DFT results

Within HSE06, Ag2CdSiSeS3 (Pc) is found to have a net spin moment of 0.00 μB/atom. KAuO (I4/mmm) was studied in r2SCAN+rVV10, where its crystal elongation from the Wulff construction equals 1.09, its Wulff shape flatness equals 1, its Wulff area fraction of the main facet family equals 66 %, its average surface energy of the equilibrium crystal shape equals 0.40 J m⁻², its formation energy E<sub>f</sub> of 5 nm NPs equals -0.871 eV atom⁻¹ and its sphericity of the equilibrium crystal shape equals 0.831.